DFT results

rev-vdW-DF2 run on Ga_Ti in Ti(0001) (site depth 4.5 Å) (remark: magnetic, but relaxed without spin) finished: height of Ga above the clean surface's top atoms = -4.50 Å, displacement of Ga from the lattice site = 0.02 Å, distance from Ga to the nearest Ti = 2.80 Å, Bader charge of Ga = -1.43 e, largest displacement of a host atom = 0.19 Å